DFT results

At the HISS+SOC level, Mo$_2$S$_2$Se$_4$W (Cm) (+2.4% [010] uniaxial strain, lateral dimensions fixed) shows a calculated bandgap of 1.29 eV.
At the DFT-r2SCAN level, LuO2 (C2/m) shows a calculated bandgap of 4.18 eV.